Computed values

Compound  System  Method  Remark  Result
a free-standing (001) film of 6 cation layers cut from monoclinic (P21/c) Hf0.5Zr0.5O2  Hf and Zr in alternate planes, 1×2 cell, bare  r2SCAN+rVV10  not checked against measurements  mean QTAIM charge of the cations in cation plane 1 from the surface (top and bottom averaged) 2.58 e; mean QTAIM charge of the cations in cation plane 2 from the surface (top and bottom averaged) 2.66 e; mean QTAIM charge of the cations in cation plane 3 from the surface (top and bottom averaged) 2.66 e
a free-standing (100) film of 5 cation layers cut from tetragonal (P42/nmc) HfO2  indexed on a 3.6 × 3.6 × 5.2 Å cell, bare  r2SCAN+rVV10  not checked against measurements  mean QTAIM charge of the cations in cation plane 1 from the surface (top and bottom averaged) 2.61 e; mean QTAIM charge of the cations in cation plane 2 from the surface (top and bottom averaged) 2.67 e; mean QTAIM charge of the cations in cation plane 3 from the surface (top and bottom averaged) 2.65 e
free-standing (100) slab of monoclinic (P21/c) ZrO₂ with 6 cation layers  adsorbate-free (2 × 1) surface unit cell  r2SCAN+rVV10  not checked against measurements  mean QTAIM charge of the cations in cation plane 1 from the surface (top and bottom averaged) 2.58 e; mean QTAIM charge of the cations in cation plane 2 from the surface (top and bottom averaged) 2.66 e; mean QTAIM charge of the cations in cation plane 3 from the surface (top and bottom averaged) 2.67 e
a free-standing (0001) film of 10 cation layers cut from wurtzite (P63mc) AlN  2×2 cell, with 3 × (F⁻ added on the positive face and H⁺ added on the negative face) per 33 Å² cell  r2SCAN+rVV10  not checked against measurements  layer-averaged cation Bader charge (cation layer 1, numbered from the positive face of the polarisation) 2.44 e; layer-averaged cation Bader charge (cation layer 2, numbered from the positive face of the polarisation) 2.41 e; layer-averaged cation Bader charge (cation layer 3, numbered from the positive face of the polarisation) 2.41 e; layer-averaged cation Bader charge (cation layer 4, numbered from the positive face of the polarisation) 2.41 e; layer-averaged cation Bader charge (cation layer 5, numbered from the positive face of the polarisation) 2.41 e; layer-averaged cation Bader charge (cation layer 6, numbered from the positive face of the polarisation) 2.41 e
wurtzite ZnO (101̄0) slab model (space group P63mc, 6 cation layers, no substrate)  double-sided adsorption, 2 NH₃ per side per (2×1) cell of 34 Å²  r2SCAN+rVV10  not checked against measurements  mean QTAIM charge of the cations in cation plane 1 from the surface (top and bottom averaged) 1.25 e; mean QTAIM charge of the cations in cation plane 2 from the surface (top and bottom averaged) 1.27 e; mean QTAIM charge of the cations in cation plane 3 from the surface (top and bottom averaged) 1.27 e
free-standing TiO₂(001) thin film (rutile, P42/mnm, 10 cation layers)  pristine surfaces, ε_biaxial = +2%  r2SCAN+rVV10  not checked against measurements  average Bader charge per cation in cation layer 1 from the higher-E_vac surface 2.22 e; average Bader charge per cation in cation layer 2 from the higher-E_vac surface 2.32 e; average Bader charge per cation in cation layer 3 from the higher-E_vac surface 2.31 e; average Bader charge per cation in cation layer 4 from the higher-E_vac surface 2.33 e; average Bader charge per cation in cation layer 5 from the higher-E_vac surface 2.33 e; average Bader charge per cation in cation layer 6 from the higher-E_vac surface 2.33 e